AgCuZnGeTe4 (No. 82), (211) surface by r²SCAN+rVV10 => specific surface energy 0.47 J/m^2
GeS2 (I-42d) by HSE => theoretical direct band gap 3.83 eV, theoretical fundamental gap including spin–orbit effects 3.69 eV; vs measured: GeS2 (amorphous): optical gap 3.15 eV
TmNi3Ga2 (No. 191), (20-21) surface, spin-restricted by r²SCAN => specific surface energy 1.71 J/m^2
Sr3Sc(BO3)3 (No. 148) by HSE => theoretical electronic band gap 6.67 eV